Calculated properties

Q: What does rev-vdW-DF2 give for the step HI* + F* → HF* + I* on the (0001) facet of Ru (remark: not checked against measurements)?
A: The ΔE_rxn (species adsorbed separately) is -1.63 eV.

Q: What does r2SCAN + Boltzmann transport with a constant mean free path give for the Hg-In compound HgIn (R3̄m) (DFT-r2SCAN optimised crystal structure) (remark: not checked against measurements)?
A: The relative resistivity change in a transverse magnetic field (orbital effect, averaged over three axes, B times mean free path of 100 T nm) is 1.1 %, the relative resistivity change in a transverse magnetic field (orbital effect, averaged over three axes, B times mean free path of 1000 T nm) is 28 %, the longitudinal orbital MR ratio [ρ(B) − ρ(0)]/ρ(0) at Bℓ = 100 T nm, three-axis mean is 0.66 % and the longitudinal orbital MR ratio [ρ(B) − ρ(0)]/ρ(0) at Bℓ = 1000 T nm, three-axis mean is 21 %.

Task: estimate the DFT (r2SCAN) result for an O atom (bonded to 2 Ga and 2 Zn at 1.89 to 2.15 Å) in a-GaZnO (Ga:Zn = 2:1) (no defects, quench #2) (remark: such values missed their lab check; a learned potential made the glass).
Answer: electric quadrupole coupling constant C_Q of the O-17 nucleus -3.06 MHz and EFG tensor asymmetry 0.66

Q: What does DD-RSH-CAM give for a Cr-for-La substitution (Cr_{La}) in A-La₂O₃ (remark: this method missed its lab check on levels)?
A: The luminescence band width at 300 K for capture of an electron by the defect with charge +1 is 0.96 eV.

Q: What does transition-state theory on ωB97M-V//r2SCAN+rVV10 give for the reaction O-H* + LaCp3 → O-La(C5H5)2* + CpH (LaCp3 = tris(cyclopentadienyl)lanthanum) on amorphous SiO₂ with 4.1 OH per 100 Å² of surface (supercell area 1.45 nm², p_gas = 10 Pa) (remark: r2SCAN+rVV10 missed its lab check on sticking probabilities; one patch of a glass that a learned potential made; the slab has a lower form)?
A: The log10 of the net rate per site in s⁻¹ at 150 °C, ignoring competing reactions is 4.0, the log10 of the net rate per site in s⁻¹ at 250 °C, ignoring competing reactions is 4.1, the log10 of the net rate per site in s⁻¹ at 350 °C, ignoring competing reactions is 4.0 and the log10 of the net rate per site in s⁻¹ at 450 °C, ignoring competing reactions is 3.8.

Task: estimate the DFT (r2SCAN) result for an O atom (bonded to 3 Ga and 1 Zn; 3.68 Å from the defect) at an O vacancy holding two H (charge 0; as two H on metals; the missing O was bonded to 2 In, 1 Ga and 1 Zn; nearest metals Ga at 2.1 Å, In at 2.2 Å, Zn at 2.3 Å, In at 2.5 Å and Zn at 3.2 Å) in non-crystalline InGaZnO₄ (remark: such values missed their lab check; a learned potential made the glass).
Answer: electric quadrupole coupling constant C_Q of the O-17 nucleus -3.15 MHz and EFG tensor asymmetry 0.26

Q: What does r2SCAN+rVV10 give for the etch step *ReF5 + *F → ReF6(g) (the Re is an adatom, and takes F from the terrace) on Re(0001) with 3.8 F per nm² on its terrace (1.05 nm² cell) (remark: the open-shell product is less sure)?
A: The ZPE(separated products) − ZPE(reactants) is -0.01 eV.

Q: What does PBEsol on r2SCAN geometries give for the mean line of the regular O atoms 3 to 5.5 Å from the metal in the amorphous HfO2 in a stack of amorphous HfO₂ film with W(110) top and bottom electrodes and 6.2 × 10¹⁴ cm⁻² of extra oxygen (remark: one small model of the interface; the stack has a lower, rebuilt form)?
A: The std. dev. over atoms of the initial-state O 1s BE shift is 0.21 eV.

Task: estimate the DFT (r2SCAN) result for the Sc–vacancy complex (Sc_{Ga}–V_{Ga}) in gallium nitride (GaN) (in the most stable geometry along its diffusion pathway) (remark: a rival form or path lies close; not checked against measurements).
Answer: min eig(P_ij), elastic dipole tensor, q = -3, E_F − E_VBM = 0 (positive for expansion) 8.9 eV, intermediate principal value of the elastic dipole tensor (positive = expansive) for charge state -3, Fermi level at the VBM 12.0 eV and elastic dipole tensor, max. principal value (q = -3, E_F at VBM, > 0 for expansion) 12.1 eV

Task: estimate the ωB97M-V//ωB97X-D3(BJ) result for gaseous FeCl3 (name: iron trichloride) (remark: not checked against measurements; a ground state's spin is unsure; spin-contaminated).
Answer: AIE 11.18 eV

Task: estimate the r2SCAN+rVV10//rev-vdW-DF2 result for the net reaction Mo(C₆H₆)₂(gas) + 24 H₂O(gas) → Mo(solid) + 12 CO₂(gas) + 30 H₂(gas) (remark: this method missed its lab check, putting depositions too far uphill).
Answer: ΔE_el for the reaction 11.88 eV, reaction free energy ΔG(T = 200 °C, p_i = 1 bar for each gas) -1.96 eV, reaction free energy ΔG(T = 300 °C, p_i = 1 bar for each gas) -3.76 eV and reaction free energy ΔG(T = 400 °C, p_i = 1 bar for each gas) -5.65 eV

Q: What does r2SCAN with half a core hole give for an O atom (of a hydroxyl; neighbours Ga at 2.05 Å (which has 5 O), Zn at 2.12 Å (5 O), In at 2.22 Å (5 O); H at 0.984 Å; 0.98 Å from the defect) at interstitial H (charge +1; as a hydroxyl; nearest metals Zn at 2.6 Å, Ga at 2.7 Å, Zn at 2.8 Å, Zn at 2.8 Å and In at 2.9 Å) in amorphous In-Ga-Zn-O (In:Ga:Zn = 5:1:6) (smeared by 1 eV, energy axis anchored to the peak position measured for ZnO) (remark: such values missed their lab check; a learned potential made the glass)?
A: The O K-edge absorption onset at a cross section of 0.25 Mb is 533.73 eV, the E_centroid (O K-edge XAS, 528–548 eV) is 540.16 eV, the O K-edge NEXAFS peak position (1st of 3) is 536.4 eV, the O K-edge XAS peak position (peak 2 of 3) is 539.6 eV and the position of the 3rd of 3 oxygen K-edge X-ray absorption peaks is 544.0 eV.

Task: estimate the rev-vdW-DF2 on r2SCAN+rVV10 geometries result for single Rh atom on freestanding pristine monolayer ZrS₂ in the 1T phase (remark: the same calculation in r2SCAN+rVV10 missed its lab check).
Answer: adsorption energy at the most stable site, relative to the isolated atom (positive = bound) 4.96 eV

Q: What does LAK on r2SCAN geometries give for a Ga atom (bonded to 4 O; 3.51 Å from the defect) at an O vacancy holding one H (charge +1; as H on metal; the missing O was bonded to 1 In and 3 Zn; nearest metals Zn at 2.0 Å, In at 2.1 Å, Zn at 2.4 Å, Zn at 2.5 Å and Zn at 3.4 Å) in amorphous In-Ga-Zn-O (In:Ga:Zn = 3:1:2) (remark: such values missed their lab check; a learned potential made the glass)?
A: The ⁷¹Ga quadrupolar coupling constant C_Q is 13.8 MHz.

Q: What does rev-vdW-DF2 give for Pt_Si in ZrSi₂(021) (Si termination, depth 5.6 Å) (axes c < a < b)?
A: The height of Pt relative to the top atomic plane of the clean surface is -5.57 Å, the off-site displacement of Pt is 0.06 Å, the distance from the platinum atom to its nearest silicon neighbor is 2.40 Å, the distance from the platinum atom to its nearest zirconium neighbor is 2.79 Å, the AIM atomic charge q_Pt is -1.66 e and the maximum relaxation distance of any host atom is 0.16 Å.

Task: estimate the ωB97M-V/SMD//B3LYP-D4 with 12 explicit outer waters plus a DLPNO-CCSD(T) correction found without them result for Cu(H₂O)₄+ + C₃H₄N₂ = Cu(C₃H₄N₂)(H₂O)₃+ + H₂O (aqueous) (ligand, in any protonation state: pyrazole) (remark: the same calculation in ωB97M-V/SMD missed its lab check; the method's mean absolute error on like measurements is 2.3 log units).
Answer: log K for binding at 25 °C 8.5

Q: What does r2SCAN on r2SCAN+rVV10 geometries give for the reaction Y-O + HF → Y-F + H-O of one molecule with one Y-O bond in glassy Y₂O₃ (for one 2.25 Å Y–O linkage taken as typical, its attacked Y having 6 bonds to O and its outgoing O bridging 4 Y at 97°, 100° and 149° to the linkage) (remark: the same calculation in r2SCAN+rVV10 missed its lab check on reaction energies; a learned potential made the glass; other bonds change too; the search is unsure in glasses with a metal; the molecule falls apart with no barrier; the attacked bond doesn't fully break)?
A: The E(product) − E(empty glass) − E(free molecule) is -0.65 eV.

Task: estimate the CCSD(T)-corrected RPA+rSE//r2SCAN+rVV10 result for HF adsorbed on a free monolayer of h-BN (coverage 0.74 per nm², intact) (remark: not checked against measurements).
Answer: E_ads (negative for stable adsorption) -0.15 eV

Task: estimate the PBE0-D3(BJ) on r2SCAN+rVV10 geometries result for the reaction B-N + HF → B-F + H-N of one molecule with one B-N bond in amorphous SiBCN (hydrogen content 8 at.%, cell composition Si₂₈B₂₄N₅₄C₈H₁₀) (local environment of one typical 1.46 Å bond: 3 N around the attacked B, 1 B and 2 Si around the leaving N, whose remaining bonds make 81° and 83° with that bond) (remark: barely checked against measurements; the glass is a bond-switching model; this glass's gap and easiest reactions may be those of defects; probably about 0.2 eV too low, to judge by coupled cluster on molecules; the highest of 2 saddles; a higher saddle may lie on the way).
Answer: TS energy (relative to the isolated molecule and bare glass) 0.93 eV

Task: estimate the B2GP-PLYP-D3(BJ)//ωB97X-D3(BJ) result for the gas-phase dissociative ionization e⁻ + ZrMeF3 → ZrF3 + CH3⁺ + 2 e⁻ (remark: not checked against measurements).
Answer: 0 K thermochemical threshold energy 12.89 eV

Q: What does transition-state theory on r2SCAN+rVV10 give for the reaction Ru(tmm)(CO)3 → Ru(tmm)(CO)2* + CO (Ru(tmm)(CO)3 = tricarbonyl(trimethylenemethane)ruthenium) at a full inhibitor layer of acetic acid (bound by AcOH + OH* → C2H3O2* + H2O; 4.1 per nm²), less one molecule per cell, on native oxide of molybdenum, modeled as amorphous MoO₃ with 4.1 OH per nm² (supercell area 1.46 nm², p_gas = 10 Pa) (remark: not checked against measurements; a structure isn't fully relaxed; from a constrained structure, not a true saddle; one patch of a glass that a learned potential made; the reference layer relaxed to a lower form; with estimated vibrations)?
A: The base-10 logarithm of the Arrhenius A factor for reaction from the adsorbed precursor state in s⁻¹ at 250 °C is 13.5 and the log k (base 10, k in s⁻¹) for the surface reaction from the adsorbed state at 250 °C is -3.3.

Q: What does HSE06-D3(BJ)//r2SCAN+rVV10 give for the reaction HfCl4 → HfCl3* + Cl* at a full inhibitor layer of bis(dimethylamino)dimethylsilane (bound by SiMe2(NMe2)2 + H* → SiC4H12N* + C2H7N; 1.7 per nm²), less one molecule per cell, on amorphous HfO₂ with 6.7 OH per 100 Å² of surface (in-plane cell area 1.19 nm²) (remark: not checked against measurements; one patch of a glass that a learned potential made)?
A: The ΔE_TS (vs. separated reactants) is -2.14 eV, the reaction barrier from the adsorbed state is 0.32 eV, the E_TS(inhibited) − E_TS(uninhibited), each at its best site is 0.23 eV and the reaction energy from the separated reactants to the adsorbed products is -2.49 eV.

Task: estimate the DD-RSH-CAM result for a vanadium-for-Mo substitution in 2H-MoS₂ (remark: this method missed its lab check on levels).
Answer: ZPL energy for electron capture by the 0 charge state 1.24 eV, lattice relaxation energy for electron capture by the 0 charge state 0.01 eV, peak photon energy emitted if electron capture by the 0 charge state is radiative 1.23 eV and luminescence band width at 300 K for capture of an electron by the defect with charge 0 0.05 eV

Task: estimate the rev-vdW-DF2 result for Ni(cyclo[CCHCHCHCH])(CH2CHCH2) adsorbed on Al/Ni-terminated NiAl(110) precovered with 3.2 I per nm² (slab cell with a surface area of 0.94 nm²) (remark: the layer rearranges into a higher form than its reference, and a lower one may exist).
Answer: nearest surface Al distance from adsorbate Ni 2.51 Å, shortest Ni-Ni bond length at the adsorbate/surface interface 2.53 Å, nearest surface Ni distance from adsorbate C 2.03 Å, nearest surface Al distance from adsorbate C 2.12 Å, max. Ni-C bond length (adsorbate) 2.12 Å and maximum C–C bond distance in the adsorbate 1.48 Å

Q: What does CCSD(T)//ωB97X-D3(BJ) give for the Br⁻ + SiFClI⁺ ion-pair channel of gas-phase SiFClBrI under electron impact (remark: not checked against measurements)?
A: The 0 K thermochemical threshold energy is 8.42 eV.

Task: estimate the DFT-PBEsol result for W on Zr's site in Al3Zr (I4/mmm) (D023 structure) (remark: not checked against measurements).
Answer: formation energy above that of the most favorable W site, at the Al-rich extreme where the formation energy of a native defect falls to zero 0.00 eV, formation energy above that of the most favorable W site, at the Zr-rich extreme where the formation energy of a native defect falls to zero 1.10 eV and E_f − E_f,min for W sites at mid-range chemical potentials 0.00 eV

Q: What does r2SCAN ΔSCF on r2SCAN+rVV10 geometries give for a surface Ni atom (bonded to 5 Si, and to Cr of the adsorbate; 0.1 Å above the adsorbate-free surface's top heavy atom) beside reacted Cr(CO)6 (split into C5CrO5 (on Ni and Si) and CO (on Ni)) on bare NiSi(010), in the setting Pnma, whose b is the shortest axis (coverage 0.89 per nm²) (remark: its lab check passed, but had no case like this; the thin slab distorts; the surface is metastable, as it has a lower form; its calibration, in a metal, may not carry over; other products may be lower)?
A: The binding energy of the Ni 2p3/2 photoemission line (zero at the Fermi level, calibrated using one measured line) is 852.98 eV.

Task: estimate the DD-r2SCAN result for Sb on Si's site next to interstitial Cl in diamond cubic Si (Fd-3m) (net spin 1 μB at charge +1 and 0 μB at charge 0, in a metastable form at charge +1) (remark: it has rearranged away from the named sites; one charge is never the lowest (negative U); the pair isn't bound at some charges; such values missed their lab check).
Answer: luminescence band width at 0 K for capture of an electron by the defect with charge +1 0.08 eV and emission bandwidth at 0 K for hole capture by a center of charge 0 0.08 eV

Q: What does DFT-PBEsol give for a Sn-for-P substitution (Sn_{P}) in indium phosphide (InP) (defect charge of -1)?
A: The distance between Sn and its 4 nearest In neighbours is 2.68 Å and the force constant k of the Sn–In stretch (4 nearest In atoms) is 7.5 eV/Å².

Q: What does r2SCAN+rVV10//rev-vdW-DF2 give for an adlayer of CH3O on Sc/Si-terminated ScSi(010) (axes c < a < b) (1.16 nm² cell) (remark: not checked against measurements; the surface itself rearranges; the program warned about an electronic state; may be far too high, as forms that rebuild the surface were set aside)?
A: The average formation energy per adsorbate at a coverage of 10.3 nm⁻², relative to gas-phase CH₄, H₂O and H₂ is -0.26 eV and the average formation energy per adsorbate at a coverage of 12.0 nm⁻², relative to gas-phase CH₄, H₂O and H₂ is 0.06 eV.

Q: What does DFT (r2SCAN) give for P substituting for Ru at the coincidence interface of RuAl(110) with Ta-terminated WC-type TaN(0001) (one solute per 1.51 nm² of interface, lattice-matched at 6:10 surface cells with a 24.7° twist, mismatch strain of 1.6% and -0.5% taken up by TaN) (remark: not checked against measurements; an idealized interface, with no sites tried inside the TaN; a lower, rearranged form isn't counted; its electronic state is unsure; the host has moments that may be an artifact; the conductor would break within itself first)?
A: The E_seg^FS, substitutional solute from bulk RuAl to the RuAl fracture surface (negative = bound) is -2.16 eV.

Task: estimate the HSE06 on r2SCAN geometries result for an O atom (bonded to 3 Ga; 3.52 Å from the defect) at an O vacancy holding two H (charge +2; as one H on metal and a hydroxyl; the missing O was bonded to 3 Ga; nearest metals Ga at 2.0 Å, Ga at 2.2 Å, Ga at 2.6 Å, Ga at 3.2 Å and Ga at 3.4 Å) in a-InGaO (In:Ga = 1:5) (remark: such values missed their lab check; a learned potential made the glass).
Answer: electric quadrupole coupling constant C_Q of the O-17 nucleus 5.48 MHz